DFT results

compound, system, functional, remark, shift in adsorption energy vs. the clean surface (positive if weaker) [eV]
COOH on Ru(10-15) with 1.2 dmpd nm⁻² preadsorbed, "1.69 nm² cell, dmpd: 2,4-dimethylpentadienyl", r2SCAN+rVV10//rev-vdW-DF2, the same calculation in rev-vdW-DF2 missed its lab check on clean surfaces; the clean surface's cell may differ in width, 0.06